{"formula": "N2H4/Cu(111), clean surface", "case": "not dissociated, surface concentration 1.14E14 cm-2", "xc": "rev-vdW-DF2", "shortest bond from adsorbate N to surface Cu [Å]": 2.17}